Simulation summary

formula	space group	case	theory	result
trigonal Zr3TaAl2C2	#164	-	AM05	N(E) within ~0.4 eV of E_F 0.409 states/eV per atom
Zr2TiPt4Si4	Immm	-2.4% uniaxial strain along [010]	PBEsol	N(E) within ~0.4 eV of E_F 0.388 states/eV per atom; energy difference ΔE with respect to the unstrained lattice 7.005 meV atom⁻¹; σ_uniaxial (tensile > 0) -5.942 GPa
Sc2Hf2Pd9Pt3	I4/mmm	-	r2SCAN-L	N(E) within ~0.4 eV of E_F 0.468 states/eV per atom
TiCr2NbO8	C222	on the lattice of TiV2NbO8	AM05	N(E) within ~0.4 eV of E_F 0.294 states/eV per atom; spin polarization ratio near the Fermi energy 98.70 %; largest single-site spin moment (m_max) 2.364 μ_B